Computed values

FeMnSi$_{8}$ in #65 by PBEsol+DMFT → calculated band-gap energy 0.00 eV
ZnNi$_{6}$Ta in #187 by HSE06 hybrid DFT (remark: doubtful: it includes the strain energy of another functional's geometry) → enthalpy of formation -0.15 eV/atom
Ru$_{2}$Ta$_{2}$CN in #6 by GGA-PBEsol → bulk elastic modulus 229 GPa
Zr2Mo in P-3m1, on the lattice of Ta2Mo by GGA-PBEsol → calculated band-gap energy 0.00 eV
Sr6SiGeO2 in Imm2, at 0.5 GPa by HSE06 hybrid DFT → calculated band-gap energy 0.60 eV
Al$_{6}$TiZr in #123 by HSE06 hybrid DFT (remark: doubtful) → density of electronic states g(E) within roughly 0.2 eV on either side of the Fermi level 0.517 states/eV per atom
In$_{2}$SSe$_{2}$ in #12 by GGA-PBEsol (remark: doubtful) → ⟨ε$_{∞}$⟩ 10.49, mean phonon thermal conductivity κ$_{ph}$ at a temperature of 300 K 0.772 W/mK, lattice thermal conductivity (κ$_{xx}$ + κ$_{yy}$ + κ$_{zz}$)/3 at 300 K with one isotope per element 0.773 W/mK, long-wavelength refractive index n$_{∞}$ averaged over polarisation directions 3.239
GaNi$_{4}$Y in #65 by HSE06 hybrid DFT → bulk elastic modulus 146 GPa
Cd$_{5}$MgS$_{4}$TeSe in #8 by WC → electron effective mass m* 0.12 m₀
Mn$_{3}$Hg$_{3}$Se$_{4}$Te$_{2}$ in #156 by r2SCAN meta-GGA (remark: not the ground state) → net magnetization 1.25 μB per atom
BeKSb in #187 by GGA-PBEsol → bulk elastic modulus 34 GPa
RhNi2Al3 in P-3m1 by GGA-PBEsol → bulk resistivity × MFP, basal plane 8.309 10⁻¹⁶ Ω m², product of resistivity and electron mean free path along the c direction 7.530 10⁻¹⁶ Ω m², ν$_{H}$ 0.365, polycrystalline longitudinal sound velocity 6.152 km/s, isotropic aggregate V$_{S}$ 2.833 km/s, Debye temperature from elastic wave velocities 411.6 K
ScGaN2 in Cm, +2% uniaxial strain along [010] by r2SCAN meta-GGA → calculated minimum vertical band gap 2.162 eV
AlInZr$_{2}$ in #123 by GGA-PBEsol → min. optical phonon freq. at Γ (imag. as negative) 103.0 1/cm, phonon-limited basal-plane resistivity at 300 K 16.65 μΩ-cm, c-axis resistivity due to electron-phonon scattering at 300 K 64.70 μΩ-cm, electron-phonon mass enhancement parameter λ 0.446, mean free path l$_{e}$ of conduction electrons at 300 K 5.842 nm
HgGa4P4S in R3m by r2SCAN meta-GGA → direction-averaged hole mass m$_{h}$ (harmonic mean) 0.241 m₀
HgAg$_{2}$SiS$_{3}$Te in #8 by MACE-MPA-0 (machine-learned potential) (remark: without LO-TO splitting) → highest Γ-point phonon frequency 443 1/cm
Al$_{3}$Ni$_{2}$CoZr$_{3}$ in #189 by PET-OMat-S (machine-learned potential) (remark: without LO-TO splitting) → highest Γ-point phonon frequency 324 1/cm
Y$_{6}$AsPS$_{4}$ in #12 by GGA-PBEsol → polycrystalline longitudinal sound velocity 5.874 km/s, isotropic aggregate V$_{S}$ 3.383 km/s, Debye temperature from elastic wave velocities 404.1 K
PdTa2S4Se2 in C2/m by r2SCAN meta-GGA (remark: doubtful: it includes the strain energy of another functional's geometry) → enthalpy of formation -0.93 eV/atom
TiIn$_{2}$ZnO$_{6}$ in #146, -3% uniaxial strain along [0001] by r2SCAN meta-GGA → atomic volume 11.4 Å^3/atom
Al$_{2}$AgTi in #99 by r2SCAN meta-GGA → density of electronic states g(E) within roughly 0.2 eV on either side of the Fermi level 0.487 states/eV per atom, average electron speed at the Fermi level 4.187 10⁵ m/s, G$_{Hill}$ 38.52 GPa, Hill Young's modulus E$_{H}$ 103.4 GPa, elastic stiffness c11 164.2 GPa, elastic stiffness c12 73.45 GPa
PtAuAl2 in Fm-3m by r2SCAN meta-GGA → enthalpy of formation -0.63 eV/atom
AlGa$_{2}$BP$_{4}$ in #38 by r2SCAN meta-GGA (remark: doubtful) → ⟨ε$_{∞}$⟩ 9.278, long-wavelength refractive index n$_{∞}$ averaged over polarisation directions 3.046
hexagonal WSi$_{2}$, +2% biaxial strain in the (10-10) plane by GGA-PBEsol → total energy per atom referenced to zero strain 17.00 meV/atom, mean in-plane stress σ$_{∥}$ (positive = tensile) 9.893 GPa